| Formula | Case | Theory | Remark | Ga 1s binding energy shift without final-state effects, relative to the Ga average in the defect-free film [eV] | Ga 1s BE shift (initial state only, same atom, defective minus pristine) [eV] |
|---|---|---|---|---|---|
| amorphous InGaZnO4 of low density (5.53 g/cm³) | Ga atom (bonded to 4 O; 3.84 Å from the defect) at an O vacancy holding one H (charge +1; as H on metal; the missing O was bonded to 2 In and 1 Ga; nearest metals In at 2.1 Å, In at 2.2 Å, Ga at 2.9 Å, Zn at 3.8 Å and Zn at 4.1 Å) | DFT-r2SCAN | not checked against measurements; a learned potential made the glass; without the cell's charged background, about 0.2 eV higher per unit of positive charge; with the core hole its sign may differ | 0.26 | -0.01 |
| amorphous oxide with a metal composition of In:Ga:Zn = 2:1:1 | Ga atom (bonded to 4 O; 3.71 Å from the defect) at an O vacancy holding one H (charge +1; as H on metal; the missing O was bonded to 1 In, 1 Ga and 1 Zn; nearest metals Ga at 1.8 Å, In at 2.3 Å, Zn at 2.6 Å, Ga at 3.3 Å and Zn at 3.5 Å) | DFT-r2SCAN | not checked against measurements; a learned potential made the glass; without the cell's charged background, about 0.2 eV higher per unit of positive charge; with the core hole its sign may differ | -0.10 | 0.15 |
| amorphous oxide with a metal composition of In:Ga:Zn = 1:2:1 | Ga atom (with a share of the trapped electrons; neighbours O at 1.84, 1.86 and 1.91 Å; nearest metal Zn at 2.57 Å; 1.65 Å from the defect) at an O vacancy (charge 0; the missing O was bonded to 2 Ga and 1 Zn; nearest metals Zn at 1.6 Å, Ga at 1.6 Å, Ga at 1.6 Å, Ga at 3.1 Å and Ga at 3.3 Å) | DFT-r2SCAN | not checked against measurements; a learned potential made the glass; with the core hole its sign may differ | 0.51 | 0.45 |
| amorphous oxide with a metal composition of In:Ga:Zn = 3:1:2 | Ga atom (bonded to 4 O; 3.13 Å from the defect) at an O vacancy holding one H (charge +1; as H on metal; the missing O was bonded to 2 In and 2 Zn; nearest metals Zn at 1.8 Å, In at 2.1 Å, In at 2.5 Å, Zn at 2.6 Å and In at 3.1 Å) | DFT-r2SCAN | not checked against measurements; a learned potential made the glass; without the cell's charged background, about 0.2 eV higher per unit of positive charge; with the core hole its sign may differ | -0.13 | -0.10 |
| amorphous oxide with a metal composition of In:Ga:Zn = 4:1:1 | Ga atom (bonded to 4 O; 3.24 Å from the defect) at interstitial H (charge +1; as a hydroxyl; nearest metals In at 2.6 Å, Zn at 2.6 Å, In at 2.7 Å, In at 2.8 Å and Ga at 3.2 Å) | DFT-r2SCAN | not checked against measurements; a learned potential made the glass; without the cell's charged background, about 0.2 eV higher per unit of positive charge; with the core hole its sign may differ | -0.07 | -0.02 |
| amorphous ternary oxide containing indium and gallium in a mole ratio of 3 to 1 | Ga atom (bonded to 4 O; to 5 O without the defect; 2.39 Å from the defect) at an O vacancy (charge +2; the missing O was bonded to 2 In and 2 Ga; nearest metals In at 2.2 Å, Ga at 2.4 Å, In at 2.5 Å, Ga at 2.6 Å and Ga at 3.4 Å) | DFT-r2SCAN | not checked against measurements; a learned potential made the glass; includes a lasting rearrangement of the glass; without the cell's charged background, about 0.2 eV higher per unit of positive charge; with the core hole its sign may differ | 0.11 | 0.20 |
| amorphous oxide with a metal composition of In:Ga:Zn = 2:2:1 | Ga atom (bonded to 6 O; to 5 O without the defect; 3.99 Å from the defect) at interstitial H (charge -1; as H on metal; nearest metals In at 1.8 Å, Ga at 1.9 Å, Zn at 3.3 Å, In at 3.4 Å and In at 3.4 Å) | DFT-r2SCAN | not checked against measurements; a learned potential made the glass; usually not the lowest form at this charge; includes a lasting rearrangement of the glass; without the cell's charged background, about 0.2 eV higher per unit of positive charge; with the core hole its sign may differ | -0.51 | -0.41 |
| Ga2O3 (amorphous) | Ga atom (bonded to 4 O; 3.84 Å from the defect) at interstitial H (charge -1; as a hydroxyl; nearest metals Ga at 2.4 Å, Ga at 2.4 Å, Ga at 2.8 Å, Ga at 3.0 Å and Ga at 3.3 Å) | DFT-r2SCAN | not checked against measurements; a learned potential made the glass; metals trap two of the electrons, and in HSE06 such forms are almost never as stable as charge +1; includes a lasting rearrangement of the glass; without the cell's charged background, about 0.2 eV higher per unit of positive charge; with the core hole its sign may differ | 0.09 | 0.02 |
| amorphous oxide with a metal composition of In:Ga:Zn = 1:4:1 | Ga atom (bonded to 4 O; 3.44 Å from the defect) at an O vacancy holding one H (charge -1; as H on metal; the missing O was bonded to 1 In and 2 Ga; nearest metals Ga at 1.5 Å, In at 1.6 Å, Ga at 2.3 Å, Ga at 3.3 Å and Zn at 3.6 Å) | DFT-r2SCAN | not checked against measurements; a learned potential made the glass; metals trap two of the electrons, and in HSE06 such forms are almost never as stable as charge +1; without the cell's charged background, about 0.2 eV higher per unit of positive charge; with the core hole its sign may differ | 0.14 | -0.02 |
| amorphous oxide with a metal composition of In:Ga:Zn = 2:3:1 | Ga atom (bonded to 4 O; 3.48 Å from the defect) at interstitial H (charge -1; as a hydroxyl; nearest metals Ga at 2.5 Å, Ga at 2.7 Å, In at 2.8 Å, In at 3.0 Å and Ga at 3.2 Å) | DFT-r2SCAN | not checked against measurements; a learned potential made the glass; it may ionize in a larger cell; metals trap two of the electrons, and in HSE06 such forms are almost never as stable as charge +1; without the cell's charged background, about 0.2 eV higher per unit of positive charge; with the core hole its sign may differ | -0.01 | -0.13 |
| amorphous ternary oxide containing indium and gallium in a mole ratio of 1 to 1 | Ga atom (bonded to 5 O; 3.98 Å from the defect) at interstitial H (charge +1; as a hydroxyl; nearest metals Ga at 2.4 Å, In at 2.7 Å, Ga at 3.0 Å, Ga at 3.0 Å and In at 3.1 Å) | DFT-r2SCAN | not checked against measurements; a learned potential made the glass; without the cell's charged background, about 0.2 eV higher per unit of positive charge; with the core hole its sign may differ | -0.01 | 0.17 |
| amorphous oxide with a metal composition of In:Ga:Zn = 1:3:2 | Ga atom (neighbours O at 1.89, 1.97, 1.97 and 2.06 Å; H at 1.64 Å; nearest metal Ga at 3.02 Å; 1.64 Å from the defect) at interstitial H (charge -1; as H on metal; nearest metals Ga at 1.6 Å, Zn at 1.8 Å, Ga at 3.0 Å, Ga at 3.3 Å and Zn at 3.4 Å) | DFT-r2SCAN | not checked against measurements; a learned potential made the glass; usually not the lowest form at this charge; without the cell's charged background, about 0.2 eV higher per unit of positive charge; with the core hole its sign may differ | -0.02 | -0.46 |
| amorphous oxide with a metal composition of In:Ga:Zn = 5:1:6 | Ga atom (bonded to 4 O; 3.67 Å from the defect) at an O vacancy (charge 0; the missing O was bonded to 2 In and 2 Zn; nearest metals In at 1.6 Å, Zn at 1.8 Å, Zn at 2.1 Å, In at 2.3 Å and Ga at 3.7 Å) | DFT-r2SCAN | not checked against measurements; a learned potential made the glass; with the core hole its sign may differ | 0.01 | 0.10 |
| amorphous ternary oxide containing gallium and zinc in a mole ratio of 5 to 1 | Ga atom (bonded to 5 O; 3.90 Å from the defect) at an O vacancy (charge 0; the missing O was bonded to 2 Ga and 2 Zn; nearest metals Ga at 1.5 Å, Ga at 1.7 Å, Zn at 2.5 Å, Zn at 2.6 Å and Ga at 3.3 Å) | DFT-r2SCAN | not checked against measurements; a learned potential made the glass; with the core hole its sign may differ | -0.19 | 0.04 |
| amorphous Ga-Zn oxide (Ga:Zn = 1:1) | Ga atom (neighbours O at 1.82, 1.86 and 1.88 Å; H at 1.57 Å; nearest metal Zn at 3.04 Å; 1.57 Å from the defect) at interstitial H (charge -1; as H on metal; nearest metals Ga at 1.6 Å, Ga at 2.2 Å, Ga at 3.0 Å, Zn at 3.1 Å and Zn at 3.3 Å) | DFT-r2SCAN | not checked against measurements; a learned potential made the glass; usually not the lowest form at this charge; without the cell's charged background, about 0.2 eV higher per unit of positive charge; with the core hole its sign may differ | -0.12 | -0.30 |
| amorphous oxide with a metal composition of In:Ga:Zn = 2:1:3 | Ga atom (neighbours O at 1.83, 1.88 and 1.88 Å; H at 1.58 Å; nearest metal Zn at 2.89 Å; 1.58 Å from the defect) at an O vacancy holding one H (charge +1; as H on metal; the missing O was bonded to 1 In, 2 Ga and 1 Zn; nearest metals Ga at 1.8 Å, Zn at 2.0 Å, Ga at 2.3 Å, In at 2.6 Å and In at 3.3 Å) | DFT-r2SCAN | not checked against measurements; a learned potential made the glass; without the cell's charged background, about 0.2 eV higher per unit of positive charge; with the core hole its sign may differ | 0.26 | 0.11 |